formula  space group  case  functional  result  observed
hexagonal WReSe4  P-6m2, no. 187  -  r²SCAN+rVV10  electronic density of states near the Fermi level (within about 0.2 eV) 0.546 states/eV per atom  -
rhombohedral ordered Sn0.25Si0.25Ge0.5  R3m, no. 160  +2% isotropic strain within the (0001) plane  DFT-LDA  electronic density of states near the Fermi level (within about 0.2 eV) 0.034 states/eV per atom; energy relative to the unstrained structure 8.880 meV atom⁻¹; avg. in-plane stress (+ = tension) 2.872 GPa  -
Hf2CoNi2Si4  Imm2  at 10 GPa  DFT (PBE)  electronic density of states near the Fermi level (within about 0.2 eV) 0.456 states/eV per atom  -
orthorhombic SnPbGe2  Pmn21, no. 31  (001) biaxial strain, ε∥ = -3%, ε⊥ = 0  DFT (r2SCAN)  electronic density of states near the Fermi level (within about 0.2 eV) 0.057 states/eV per atom; avg. in-plane stress (+ = tension) -3.819 GPa  -
A15 V3Pt  -  uniaxial strain ∥ [001]: +3%  LAK  electronic density of states near the Fermi level (within about 0.2 eV) 1.208 states/eV per atom  -
SbVSe4  P3m1  -  r²SCAN+rVV10  electronic density of states near the Fermi level (within about 0.2 eV) 0.598 states/eV per atom; spin polarization around the Fermi energy 43.95 %; largest atomic spin magnetic moment 1.515 μ_B  -
Co3Ni4Ag  P2/m  on the lattice of Co3Ni4Cu  optB88-vdW  electronic density of states near the Fermi level (within about 0.2 eV) 1.231 states/eV per atom; spin polarization around the Fermi energy -73.85 %; largest atomic spin magnetic moment 1.627 μ_B  -
orthorhombic ordered In0.5Al0.5Bi  Pmmm, no. 47  [001], [100] shear strain component = +5.4%  DFT (PBE)  electronic density of states near the Fermi level (within about 0.2 eV) 0.459 states/eV per atom; avg. Fermi velocity vF 9.459 10⁵ m/s; energy relative to the unstrained structure 3.990 meV atom⁻¹; tangential stress 0.810 GPa  -
trigonal ordered W0.25Mo0.75N  P-3m1, no. 164  +4.5% isotropic strain within the (0001) plane  DFT (PBE)  electronic density of states near the Fermi level (within about 0.2 eV) 0.442 states/eV per atom; energy relative to the unstrained structure 77.09 meV atom⁻¹; avg. in-plane stress (+ = tension) 25.32 GPa  -
rhombohedral GeSi4C4Sn  R3m, no. 160  -  DFT (PBE)  electronic density of states near the Fermi level (within about 0.2 eV) 0.125 states/eV per atom  -
CsCl-type ZrCu  -  -  r²SCAN+rVV10  electronic density of states near the Fermi level (within about 0.2 eV) 1.382 states/eV per atom; avg. Fermi velocity vF 2.927 10⁵ m/s; Hill-averaged shear modulus GH 28.22 GPa; VRH Young's modulus 78.96 GPa; elastic stiffness constant C11 150.8 GPa; elastic stiffness constant C12 120.3 GPa  ZrCu (amorphous): shear modulus 31.3 GPa, Young's modulus 85 GPa
tetragonal Rb2WF4Cl2  P4/mmm, no. 123  cell parameters taken from K2WF4Cl2  DFT (PBE)  electronic density of states near the Fermi level (within about 0.2 eV) 0.904 states/eV per atom  -